InGa3Al4N2P6 (Cm, no. 8); HSE06 (remark: doubtful: it includes the strain energy of another functional's geometry); enthalpy of mixing ΔH_mix from the P3m1 end members In2Al2NP3 and Ga2Al2NP3 46.30 meV/atom